Computed values

With r²SCAN, we obtain for an In atom (bonded to 5 O at 2.06 to 2.24 Å) in amorphous InGaZnO4 of low density (5.53 g/cm³) (defect-free, quenched sample 6) (remark: such values missed their lab check, which had only other elements; a learned potential made the glass) a quadrupole coupling constant C_Q of ¹¹⁵In of 177 MHz and a ηQ of 0.29. Calculations on HfCl4 adsorbed on a full inhibitor layer of butanoic acid (bound by nPrCOOH + OH* → C4H7O2* + H2O; 3.4 per nm²), less one molecule per cell, on amorphous SiO2 film surface with an areal OH density of 4.1/nm² (at a gas pressure of 10 Pa, in a 1.45 nm² simulation cell) with transition-state theory on rev-vdW-DF2//r²SCAN+rVV10 (remark: not checked against measurements; one patch of a glass that a learned potential made; the slab has a lower form; with estimated vibrations) yield a log10(equilibrium coverage) of the molecularly adsorbed species at 250 °C, as a fraction of sites and with reactions neglected of 0.0.